DFT results

crystal & symmetry & case & theory & remark & result & measured \\
\hline
(11-20)-oriented CaGeSeO6 surface & P312 & d_slab = 7.3 Å & DFT-r2SCAN & - & computed VBM–CBM gap 2.6 eV & - \\
CaIrCoSi2 & I-4m2 & - & r2SCAN+rVV10 & - & N(E) within ~0.4 eV of EF 0.348 states/eV per atom & - \\
Y3GaSe6 & Cmc21 & - & MACE-MPA-0 (machine-learned potential) & - & V/N 27 A^3/atom & - \\
Sc3Pd2Zn7 & C2/m & Pt-for-Pd substitution, 1 of 6 replaced & r2SCAN+rVV10 & doubtful: it includes the strain energy of another functional's geometry & substitution energy -0.4 eV & - \\
alpha-Sn & Fd-3m & Pb on a lattice site, 1 of 32 replaced & DFT-r2SCAN & - & substitution energy 0.3 eV & - \\
Y4AgAl3 & P4/mmm & - & DFT-PBEsol & - & V/N 23 A^3/atom & - \\
TiNb3 & Fm-3m & - & MACE-MPA-0 (machine-learned potential) & - & V/N 18 A^3/atom & - \\
NaLiY2F8 & Cmcm & - & DFT-HSE06 & - & computed largest eigenvalue gap in the neighborhood of the Fermi level 9.572 eV; computed HOMO-LUMO energy gap ΔEHL 9.572 eV & - \\
Sr2Zn3Ga4Si & P-4m2 & neutral Ga vacancy (site 1 of 3), relative to the pure elements, supercell of 30 atoms & DFT-r2SCAN & - & ΔEf 1.2 eV & - \\
Ti2PdNiSi4 & Pm & W-for-Ti substitution (7-fold site), 1 of 8 replaced & optPBE-vdW & doubtful: it includes the strain energy of another functional's geometry & substitution energy 2.1 eV & - \\
Cs2IrOCl5 & Cmcm & - & HISS & - & net magnetic moment μ 0.2 Bohr magnetons per atom & - \\
LiSr2RuO6 & I4/m & - & SevenNet-l3i5 (machine-learned potential) & - & heat of formation -1.8 eV atom⁻¹ & - \\
CsSrCO3F & Amm2 & - & DD-RSH-CAM & - & computed largest eigenvalue gap in the neighborhood of the Fermi level 8.894 eV; computed HOMO-LUMO energy gap ΔEHL 8.894 eV & - \\
ilmenite-type ZnTiO3 & R-3 & Re-for-Zn substitution, 1 of 8 replaced & DFT-HSE06 & - & computed largest eigenvalue gap in the neighborhood of the Fermi level 1.825 eV; total spin magnetic moment of the cell 1 μB; largest local spin magnetic moment μ_spin 1.254 μB & undoped ZnTiO3 (R-3): band gap 3.06 eV \\
ScHf2NiCu2Al3 & Amm2 & neutral Al on the Ni site, supercell of 36 atoms & DFT-PBEsol & - & N(E) within ~0.4 eV of EF 0.559 states/eV per atom & - \\
Ga3NPSb & Imm2 & - & DFT (LDA) & - & N(E) within ~0.2 eV of EF 0.191 states/eV per atom & - \\